With PET-OMAD-S (machine-learned potential), we obtain for Ta2Si (space group I4/mcm) (+1.5% biaxial strain in the (001) plane) a volume of 16 Å³ per atom.
Calculations on SrPdP (space group I41md) with MS2 yield a volume of 22 Å³ per atom.
Calculations on Cs2GeCl4Br2 (space group I4/mmm) with PET-MAD-S 1.6 (machine-learned potential) yield a volume of 32 Å³ per atom.
With r²SCAN+rVV10, we obtain for In₄Al₂N₃P₃ (space group C222) a volume of 18 Å³ per atom.